Crystal & Space group & Method & Result \\
\hline
FeSnCl₄ & P2₁/c & r2SCAN+U+rVV10 & mean Fe Bader volume 10.9 Å3; mean Sn Bader volume 23.7 Å3; mean Cl Bader volume 28.9 Å3 \\
CdSeCl & P2/m & r2SCAN+rVV10 shifted to the HSE06 gap & calculated offset of the absorption onset above the band gap 0.34 eV; photon energy at which the direct absorption coefficient reaches 10 μm⁻¹ 3.00 eV; direct-transition absorption coefficient α(589 nm) 0.00 per μm; ideal solar cell efficiency η (thickness L = 0.5 μm, direct absorption) 10.0 % \\
BaFe₂(P₂O₇)₂ & P1̄ & r2SCAN+U & bulk modulus K 57 GPa \\
Sc₃NiCu₂Zn₃ & P6̄2m & r2SCAN & imaginary part of the interband dielectric function at 0.5 eV 97; imaginary part of the interband dielectric function at 0.75 eV 45; imaginary part of the interband dielectric function at 1 eV 26; imaginary part of the interband dielectric function at 1.25 eV 21; imaginary part of the interband dielectric function at 1.5 eV 14; imaginary part of the interband dielectric function at 2 eV 19 \\